First-principles data

Within rev-vdW-DF2, CHC(O)CCHCO* → CHCC(CH)O* + CO* on Ir(100) (remark: this method missed its lab check) is found to have an E_TS − E_IS, with the adsorbed reactant as initial state of 0.24 eV.

Within rev-vdW-DF2, the reaction MoO2(acac)2* → MoO2(CH3C(O)CC(CH3)O)(acac)* + H* on Mo(110) precovered with 3.4 C2H5 per nm² (1.75 nm² cell, acac: acetylacetonate) (remark: this method missed its lab check on clean surfaces' barriers) is found to have an E_TS − E_IS, with the adsorbed reactant as initial state of 0.69 eV, an E_TS relative to the gas-phase reactant of -4.35 eV and a TS energy shift, covered minus clean surface, gas-referenced of 1.06 eV.